Simulation summary

V_O + SH near the interface of a-SiO2 on a-InGaZnO4 (model no. 2) (1.2 angstroms inside the InGaZnO4 (amorphous) from interface 1) was studied in HISS (remark: one site in one model; the defect moves or rebonds away from this site; a nearby site is lower; a lower structure may be missing; the passivant doesn't stay bonded at the defect; includes a wider rearrangement of the stack; not checked against measurements), where its passivation reaction energy (negative if exothermic) exchanging atoms with orthorhombic S8 and H2 molecules (Fermi level at mid-gap of amorphous InGaZnO4) equals -1.16 eV and its reaction energy for passivating the defect with H2S and liberating 1/2 H2, Fermi level at the middle of the amorphous InGaZnO4 band gap (exothermic negative) equals -0.66 eV.

A Si dangling bond (backed by three Si, a centre of the Pb family) with added SH near the interface of SiO2 on (001)-oriented Si (structure model 3) (0.9 Å from interface 1 on the Si side) was studied in HSE06 hybrid DFT (remark: one site in one model; the site was built around H, so may be tight; a lower structure may be missing; not checked against measurements), where its passivation reaction energy (negative if exothermic) exchanging atoms with orthorhombic S8 and H2 molecules (Fermi level at mid-gap of Si) equals -1.53 eV and its passivation energy with H2S, releasing 1/2 H2 (negative if exothermic, Fermi level at Si midgap) equals -1.10 eV.

a Si dangling bond (backed by two Ge and one O) with added SH near the interface of HfO2/SiO2 on Si0.75Ge0.25(001) strained to Si (0.4 Å into the Si0.75Ge0.25 from interface 4, the lower (001) face of Si0.75Ge0.25 against SiO2) was studied in r2SCAN meta-GGA (remark: one site in one model; the site was built around H, so may be tight; a lower structure may be missing; not checked against measurements), where its passivation reaction energy (negative if exothermic) exchanging atoms with orthorhombic S8 and H2 molecules (Fermi level at mid-gap of Si0.75Ge0.25) equals -2.16 eV and its passivation reaction energy (negative if exothermic) from H2S, releasing 1/2 H2 (Fermi level at mid-gap of Si0.75Ge0.25) equals -1.87 eV.

a Si dangling bond (backed by two N and one O) with added SH near the interface of Si4O5N2 on Si(001) (1.9 angstroms inside the Si4O5N2 (amorphous) from interface 1) was studied in r2SCAN meta-GGA (remark: one site in one model; the site was built around H, so may be tight; a lower structure may be missing; not checked against measurements), where its passivation reaction energy (negative if exothermic) exchanging atoms with orthorhombic S8 and H2 molecules (Fermi level at mid-gap of Si) equals -1.73 eV and its passivation energy with H2S, releasing 1/2 H2 (negative if exothermic, Fermi level at Si midgap) equals -1.45 eV.